First-principles data

* gas-phase reaction Hf(NHtBu)(NMe2)3 → Hf(NH2)(NMe2)3 + Me2C=CH2: CCSD(T)//PBE0-D3(BJ) (remark: not checked against measurements) ΔH_298K for the reaction 71.1 kJ mol⁻¹